Calculated properties

r2SCAN+rVV10 predicts that bis(ethylcyclopentadienyl)ruthenium adsorbed on a full inhibitor layer of trimethoxy(propyl)silane (bound by Si(nPr)(OMe)3 + H* → SiC5H13O2* + CH4O; 2.8 per nm²) on OH-terminated amorphous SiO2 (4.1 OH nm⁻²) (1.45 nm² cell) (remark: not checked against measurements; one patch of a glass that a learned potential made; the slab has a lower form) has a molecular adsorption energy (negative if bound) of -0.66 eV.
rev-vdW-DF2//r2SCAN+rVV10 gives an inhibitor layer of butyltrihydroxysilane (bound by Si(nBu)(OH)3 → SiC4H11O3* + ½ H2) on TiN(100) (clean surface) (1.78 nm² cell) (remark: r2SCAN+rVV10 missed its lab check on layers' densities and losses; its electronic state is in doubt) a reaction energy per added molecule (from 0 to 0.6 per nm²) of -2.26 eV, a reaction energy per added molecule (from 0.6 to 1.1 per nm²) of -2.93 eV, a reaction energy per added molecule (from 1.1 to 1.7 per nm²) of -2.78 eV, a reaction energy per added molecule (from 1.7 to 2.2 per nm²) of -2.81 eV, a reaction energy per added molecule (from 2.2 to 3.4 per nm²) of -2.52 eV and a reaction energy per added molecule (from 3.4 to 3.9 per nm²) of -2.72 eV.
r2SCAN+rVV10//rev-vdW-DF2 gives AlF on Rh(211) (1.07 nm² cell) (remark: not checked against measurements; the slab's lower magnetic state isn't used) a mean adsorption energy per adsorbate (negative if bound) (0.9 per nm²) of -4.48 eV, a mean adsorption energy per adsorbate (negative if bound) (5.6 per nm²) of -4.72 eV and a mean adsorption energy per adsorbate (negative if bound) (11.2 per nm²) of -4.45 eV.
PBEsol + Boltzmann transport with a constant mean free path predicts that hcp calcium metal [P6_3/mmc, No. 194] (r2SCAN structure) (remark: not checked against measurements) has a transverse orbital magnetoresistance Δρ/ρ (averaged over three axes, with field times mean free path at 100 T nm) of 3.4 %, a transverse orbital magnetoresistance Δρ/ρ (averaged over three axes, with field times mean free path at 1000 T nm) of 80 %, a longitudinal orbital magnetoresistance Δρ/ρ (averaged over three axes, with field times mean free path at 100 T nm) of 1.4 % and a longitudinal orbital magnetoresistance Δρ/ρ (averaged over three axes, with field times mean free path at 1000 T nm) of 31 %.
detailed balance with unit sticking on optB88-vdW//rev-vdW-DF2 gives Al(iPr-amd)Cl2 adsorbed on Al-terminated θ-CuAl2(001) (iPr-amd: N,N'-diisopropylacetamidinate) (remark: the same calculation in rev-vdW-DF2 missed its lab check on binding energies) a log10 of the desorption rate constant in s⁻¹ (200 °C) of 7.5, a log10 of the desorption rate constant in s⁻¹ (300 °C) of 10.0 and a log10 of the desorption rate constant in s⁻¹ (400 °C) of 11.7.
ωB97M-V//r2SCAN+rVV10 predicts that the reaction [C4H10O3Si]H* + MoO2Cl2 → [C4H10O3Si]MoO2Cl* + HCl at a full inhibitor layer of butyltrihydroxysilane (bound by Si(nBu)(OH)3 + NH2* → SiC4H11O3* + NH3; 3.4 per nm²), less one molecule per cell, on amorphous Si3N4 with 4.3 NH2 and 4.3 NH per nm² (1.16 nm² cell) (remark: not checked against measurements; its edge-sharing tetrahedra may be unusually reactive; one patch of a glass that a learned potential made; the reference layer relaxed to a lower form; the slab has a lower form) has a transition-state energy (relative to the separated reactants) of -0.09 eV, an activation barrier (from the adsorbed state) of 1.31 eV, a reaction energy (from the separated reactants to the adsorbed products) of -0.42 eV and a reaction energy (from the separated reactants to the separated products) of -0.27 eV.
LAK on r2SCAN geometries gives an O atom (bonded to 3 Ga; 3.34 Å from the defect) at an O vacancy (charge 0; the missing O was bonded to 3 Ga; nearest metals Ga at 1.3 Å, Ga at 1.7 Å, Ga at 2.4 Å, Ga at 3.3 Å and Ga at 3.7 Å) in Ga2O3 in the amorphous state (remark: such values missed their lab check; a learned potential made the glass) a quadrupole coupling C_Q of ¹⁷O of 5.21 MHz.
rev-vdW-DF2 gives the reaction Ru(Me-amd)2(CO)2* → Ru(Me-amd)(CO)2* + Me-amd* on Ru(10-15) (Me-amd: N,N'-dimethylacetamidinate) a Ru-N distance in the transition state (breaking bond) of 2.56 Å, a magnitude of the transition state's imaginary frequency (rigid slab) of 31 cm-1, a net Bader charge on the adsorbate in the transition state of -1.00 e and a zero-point correction to the forward barrier of -0.01 eV.